First-principles data

Calculations on SeO2 (space group No. 136) with BEEF-vdW yield a bulk modulus K of 145 GPa.
Calculations on CuSr2H6 (space group No. 164) with GGA-PBEsol yield a bulk modulus K of 54 GPa.
Calculations on Ta4CoNi (space group Cccm) with PET-OMat-S (machine-learned potential) yield a bulk modulus K of 209 GPa.
Calculations on SrB2S4 (space group No. 66) with GGA-PBEsol yield a bulk modulus K of 48 GPa.
With PET-OMAD-S (machine-learned potential), we obtain for In2Cu3 (space group No. 64) a bulk modulus K of 92 GPa.
Calculations on Mo3Zr (space group No. 225) with PET-OMat-S (machine-learned potential) yield a bulk modulus K of 195 GPa.
Calculations on Sr2YInTe4 (space group P2/m) with GGA-PBEsol yield a bulk modulus K of 36 GPa.
Calculations on Co2Au2TeO6 (space group No. 12) with MACE-MPA-0 (machine-learned potential) yield a bulk modulus K of 80 GPa.
With r²SCAN+D3(BJ), we obtain for VZrS2Se2 (space group No. 187) a bulk modulus K of 44 GPa.
With vdW-DF2, we obtain for TaTiW2 (space group Fm-3m) a bulk modulus K of 196 GPa.
With r²SCAN, we obtain for Cr3Si (space group No. 225) (remark: doubtful) a bulk modulus K of 120 GPa.
With r²SCAN, we obtain for Au5PtMnFe (space group No. 25) a bulk modulus K of 152 GPa.